Computed values

Q: What does DFT-r2SCAN give for Hf$_6$N$_5$ (C2/m, no. 12)?
A: The hyperbolic bandwidth is 0.00 eV, the CIELAB chroma C*$_{ab}$ is 4, the lightness L* is 86, the red–green coordinate a* is -2, the colour coordinate b* is 3 and the plasma energy (minimum over polarisation directions) is 3.54 eV.

Q: What does DFT-r2SCAN give for BaBi2 (I4/mmm)?
A: The hyperbolic bandwidth is 2.36 eV, the CIELAB chroma C*$_{ab}$ is 4, the lightness L* is 85, the red–green coordinate a* is 1, the colour coordinate b* is 4 and the plasma energy (minimum over polarisation directions) is 1.68 eV.

Q: What does DFT-r2SCAN give for Ti$_4$CO$_3$ (Pm$\bar{3}$m, no. 221)?
A: The hyperbolic bandwidth is 0.00 eV, the CIELAB chroma C*$_{ab}$ is 9, the lightness L* is 86, the red–green coordinate a* is 7, the colour coordinate b* is 5 and the plasma energy (minimum over polarisation directions) is 4.57 eV.

Q: What does DFT-r2SCAN give for Pd5B (P21/c)?
A: The hyperbolic bandwidth is 0.00 eV, the CIELAB chroma C*$_{ab}$ is 5, the lightness L* is 81, the red–green coordinate a* is 0.00, the colour coordinate b* is 5 and the plasma energy (minimum over polarisation directions) is 4.67 eV.

Q: What does DFT-r2SCAN give for VRuIr6 (P4332)?
A: The hyperbolic bandwidth is 0.00 eV, the CIELAB chroma C*$_{ab}$ is 1, the lightness L* is 88, the red–green coordinate a* is 1, the colour coordinate b* is -1 and the plasma energy (minimum over polarisation directions) is 4.27 eV.

Q: What does DFT-r2SCAN give for Ca4LaIr (I4/m)?
A: The hyperbolic bandwidth is 0.00 eV, the CIELAB chroma C*$_{ab}$ is 11, the lightness L* is 81, the red–green coordinate a* is 0.00, the colour coordinate b* is 11 and the plasma energy (minimum over polarisation directions) is 2.66 eV.

Q: What does DFT-r2SCAN give for CaY$_6$SbS$_7$ (F$\bar{4}$3m, no. 216)?
A: The hyperbolic bandwidth is 0.00 eV, the CIELAB chroma C*$_{ab}$ is 15, the lightness L* is 38, the red–green coordinate a* is 6, the colour coordinate b* is -14 and the plasma energy (minimum over polarisation directions) is 3.49 eV.

Q: What does DFT-r2SCAN give for Y$_8$AuP$_3$S$_4$ (R$\bar{3}$m, no. 166)?
A: The hyperbolic bandwidth is 0.00 eV, the CIELAB chroma C*$_{ab}$ is 6, the lightness L* is 57, the red–green coordinate a* is 4, the colour coordinate b* is -5 and the plasma energy (minimum over polarisation directions) is 2.24 eV.

Q: What does DFT-r2SCAN give for ZnAl (P6$_3$/mmc, no. 194)?
A: The hyperbolic bandwidth is 0.00 eV, the CIELAB chroma C*$_{ab}$ is 1, the lightness L* is 97, the red–green coordinate a* is 0.00, the colour coordinate b* is 1 and the plasma energy (minimum over polarisation directions) is 7.87 eV.

Q: What does DFT-r2SCAN give for LiHg$_2$Cd$_4$Ga (I4/mcm, no. 140)?
A: The hyperbolic bandwidth is 0.00 eV, the CIELAB chroma C*$_{ab}$ is 0.0, the lightness L* is 93, the red–green coordinate a* is 0.00, the colour coordinate b* is 0.0 and the plasma energy (minimum over polarisation directions) is 4.94 eV.

Task: estimate the DFT-r2SCAN result for La$_3$Al$_2$I$_4$ (P2$_1$/m, no. 11).
Answer: hyperbolic bandwidth 0.04 eV, CIELAB chroma C*$_{ab}$ 9, lightness L* 56, red–green coordinate a* 9, colour coordinate b* 3 and plasma energy (minimum over polarisation directions) 0.12 eV

Q: What does DFT-r2SCAN give for LiIn$_2$Ga$_4$ (Fmmm, no. 69)?
A: The hyperbolic bandwidth is 0.00 eV, the CIELAB chroma C*$_{ab}$ is 2, the lightness L* is 88, the red–green coordinate a* is 0.00, the colour coordinate b* is -2 and the plasma energy (minimum over polarisation directions) is 4.74 eV.

Task: estimate the DFT-r2SCAN result for Ga$_{10}$ON$_8$ (P3m1, no. 156).
Answer: hyperbolic bandwidth 0.22 eV, CIELAB chroma C*$_{ab}$ 11, lightness L* 52, red–green coordinate a* 4, colour coordinate b* 10 and plasma energy (minimum over polarisation directions) 0.85 eV

Q: What does DFT-r2SCAN give for MgAl$_5$ (Cmcm, no. 63)?
A: The hyperbolic bandwidth is 0.00 eV, the CIELAB chroma C*$_{ab}$ is 0.0, the lightness L* is 97, the red–green coordinate a* is 0.00, the colour coordinate b* is 0.0 and the plasma energy (minimum over polarisation directions) is 8.18 eV.

Task: estimate the DFT-r2SCAN result for TbAu3In2 (P63/mmc).
Answer: hyperbolic bandwidth 0.06 eV, CIELAB chroma C*$_{ab}$ 4, lightness L* 87, red–green coordinate a* 3, colour coordinate b* -3 and plasma energy (minimum over polarisation directions) 2.56 eV

Task: estimate the r²SCAN+rVV10 result for Ta$_3$H$_2$ (Cccm, no. 66).
Answer: hyperbolic bandwidth 0.00 eV, CIELAB chroma C*$_{ab}$ 3, lightness L* 77, red–green coordinate a* 0.00, colour coordinate b* 3 and plasma energy (minimum over polarisation directions) 4.63 eV